DFT results

Within r2SCAN+rVV10, Cs2NaSnSb2 (space group Ibam) is found to have an ε′(633 nm) of 7.3 and an ε2 at 633 nm of 6.8.
Y4GeP3 (space group Pm-3m) was studied in r2SCAN, where its ε′(633 nm) equals 4.0 and its ε2 at 633 nm equals 7.9.